Simulation summary

* wurtzite GaN (P63mc), Mg on Ga's site next to Mn on Ga's site, charge -1, spin 2, about Cs symmetry, nucleus: Ga with 4 N at 1.92 to 1.96 Å, 3.21 Å from the atom with the most spin, mean of 2 alike: DD-PBE0 on HSE06 geometries (remark: the isotropic part lacks core polarization) A_iso(⁶⁹Ga) 11.3 MHz, dipolar hyperfine coupling T(⁶⁹Ga) (A∥ = A_iso + 2T) 0.74 MHz